According to ωB97X-D3(BJ), the exchange reaction SiH$_{2}$ClCH$_{3}$(g) + Al(CH$_{3}$)$_{3}$(g) → SiH$_{2}$(CH$_{3}$)$_{2}$(g) + Al(CH$_{3}$)$_{2}$Cl(g) has a Δ$_{r}$S(298 K, 1 bar) of -4.9 J/(mol K) and a zero-point energy correction to the reaction enthalpy of 3.9 kJ/mol. According to ωB97X-D3(BJ), the gas-phase ligand exchange TaH3Cp2 + AlH3 → TaH4Cp + AlH2Cp has a Δ$_{r}$S(298 K, 1 bar) of 70.6 J/(mol K) and a zero-point energy correction to the reaction enthalpy of -5.4 kJ/mol. According to ωB97X-D3(BJ), the exchange reaction Ta(CH$_{3}$)F$_{4}$(g) + Al(CH$_{3}$)$_{3}$(g) → Ta(CH$_{3}$)$_{2}$F$_{3}$(g) + Al(CH$_{3}$)$_{2}$F(g) has a Δ$_{r}$S(298 K, 1 bar) of 5.9 J/(mol K) and a zero-point energy correction to the reaction enthalpy of 1.3 kJ/mol. According to ωB97X-D3(BJ), the gas-phase reaction Sc(N(CH$_{3}$)$_{2}$)3 + Al(CH$_{3}$)$_{3}$ → Sc(N(CH$_{3}$)$_{2}$)2(CH$_{3}$) + Al(N(CH$_{3}$)$_{2}$)(CH$_{3}$)$_{2}$ has a Δ$_{r}$S(298 K, 1 bar) of 6.2 J/(mol K) and a zero-point energy correction to the reaction enthalpy of 0.9 kJ/mol.